Computed values

optB88-vdW predicts that orthorhombic CoCuNi (Imm2, No. 44) has a formation energy of 0.09 eV atom⁻¹.

HSE06@PBE gives a sheet of AgBiOCl2 (Cmcm) (2 layers) (remark: doubtful: the cells may differ in a second way, such as a distortion that only some of them made, so their differences needn't come from the stated change) an ionization potential (IP) of 6.22 eV.

PBE predicts that trigonal Ge3Si2Sn (P3m1, No. 156) has a unit-cell parameter a of 4.103 Å and a cell parameter along the c axis of 10.11 Å.

PBE+D3(BJ) predicts that a neutral Sb monovacancy (site 2 of 3) in monoclinic BiS2Sb3Te4 (Cm, No. 8) (30-atom cell, from the pure elements) has a formation energy of 1.95 eV.

PBE+D3(BJ) gives trigonal I8PbSn3 (P-3m1, No. 164) an εs of 20.8.

r2SCAN predicts that a sheet of MoS4Ta has a density of states within about 0.4 eV of the Fermi energy of 0.396 states/eV per atom.

r²SCAN+rVV10 predicts that Bi replacing Se (next to 1 Pt and 2 Sn) in monoclinic PtSe4Sn (P2/m, No. 10) (1 in 16) (remark: doubtful: it includes the strain energy of another functional's geometry) has an energy of substitution of 1.29 eV.

MACE-MPA-0 (machine-learned potential) gives orthorhombic GeO4Ti (Cmmm, No. 65) a formation energy of -2.48 eV atom⁻¹.